Computed values

| crystal | space group | case | functional | remark | result |
|---|---|---|---|---|---|
| zinc indium aluminum selenide (ZnInAlSe4) | I-4, No. 82 | - | r2SCAN and r2SCAN+rVV10 | - | largest linear electro-optic coefficient 3.79 pm/V; (n³r)_max 60.8 pm/V; largest n³r divided by the dielectric constant along the field 6.39 pm/V |
| PMCA CZTS | - | holes | HSE06+SOC | - | 300 K Seebeck coefficient when doped to 1e+18 carriers per cubic centimeter 556 uV/K; 300 K Seebeck coefficient when doped to 1e+19 carriers per cubic centimeter 361 uV/K; 300 K Seebeck coefficient when doped to 1e+20 carriers per cubic centimeter 184 uV/K; 300 K Seebeck coefficient when doped to 1e+21 carriers per cubic centimeter 65 uV/K |
| BaSrCr2O8 | R-3 | electrons | HSE06+SOC | The electrons are so heavy that they may hop rather than move in bands, which the calculation assumes | 300 K Seebeck coefficient when doped to 1e+18 carriers per cubic centimeter -830 uV/K; 300 K Seebeck coefficient when doped to 1e+19 carriers per cubic centimeter -632 uV/K; 300 K Seebeck coefficient when doped to 1e+20 carriers per cubic centimeter -433 uV/K; 300 K Seebeck coefficient when doped to 1e+21 carriers per cubic centimeter -234 uV/K |
| Ba3Sc2O5S | P4/mmm, No. 123 | - | r²SCAN | - | cv at 298 K 0.382 kJ/(kg K) |
| ScAsO3 | R3m, No. 160 | - | r²SCAN | - | first moment of the normalized scandium partial phonon density of states 286 1/cm; first moment of the normalized arsenic partial phonon density of states 228 1/cm; first moment of the normalized oxygen partial phonon density of states 428 1/cm |
| hexalithium uranate (Li6UO6) | R-3m, No. 166 | holes | r2SCAN+SOC | - | maximum power factor per unit relaxation time (PF/τ) for Seebeck magnitudes ≥ 100 μV/K at 300 K 6.8 ×10¹⁰ W/(m K² s) |
| intermetallic LaPdAu4 | P-6m2, No. 187 | - | r²SCAN | - | λ 0.65; share of the total EPC constant due to the three lowest-frequency phonon branches 59 %; superconducting critical temperature Tc 0.99 K; Tc^aniso 1.1 K; McMillan superconducting critical temperature 1.2 K; Allen–Dynes Tc 1.2 K |
| CoAl2Cr3S8 | R3m | - | r²SCAN | - | phonon free energy at 50 K 49 meV per atom; phonon free energy at 100 K 47 meV per atom; phonon free energy at 200 K 37 meV per atom; phonon free energy at 298 K 18 meV per atom; phonon free energy at 600 K -82 meV per atom; phonon free energy at 1000 K -271 meV per atom |
| copper(II) iodate (Cu(IO3)2) | P21, No. 4 | - | r2SCAN and HSE06 | - | elastic stiffness C44 31.4 GPa; elastic stiffness C55 30.4 GPa; elastic stiffness C66 18.8 GPa; elastic stiffness C15 14.2 GPa; elastic stiffness C25 1.3 GPa; elastic stiffness C35 7.4 GPa |
| pyrite-type nickel diselenide | Pa-3, No. 205 | - | r²SCAN | - | average on-site force constant of Ni 93 N/m; average on-site force constant of Se 138 N/m |
| gallium aluminum oxide (GaAlO3) | R32, No. 155 | for T = 300 K | r²SCAN | - | lattice thermal conductivity (κl) along [100] 14 W/(m K); b-direction phonon thermal conductivity kph 14 W/(m K); κL along c 16 W/(m K) |
| MnH2CPO6 | C2/m, No. 12 | - | r2SCAN+U | without LO-TO splitting | highest-frequency Γ mode without LO–TO splitting 3179 1/cm |
| dibarium trisilicate (Ba2Si3O8) | P21, No. 4 | - | r²SCAN | - | Fröhlich α (electrons) 3.24; polaron binding energy for electrons 154 meV; polaronic electron mass 0.94 m_e; mean longitudinal optical phonon energy 45 meV |
| Zn2GeSiP4 | I-4, No. 82 | conduction electrons | HSE06+SOC | - | peak thermoelectric power factor per relaxation time at 300 K 9.6 ×10¹⁰ W/(m K² s); peak thermoelectric power factor per relaxation time at 600 K 33 ×10¹⁰ W/(m K² s); peak thermoelectric power factor per relaxation time at 900 K 64 ×10¹⁰ W/(m K² s) |
| Ba4Te2SeS | P2/m, No. 10 | - | r²SCAN | - | r2SCAN+rVV10 band gap at 300 K 1.73 eV |
| Ge4SeS3 | P-1, No. 2 | for T = 600 K | r2SCAN+rVV10 | - | third- to second-order force ratio F3/F2 in percent at classical thermal displacements 26; four-phonon scattering as a percentage of all scattering of heat-carrying phonons 16; wave-like tunneling share of κL in percent 11 |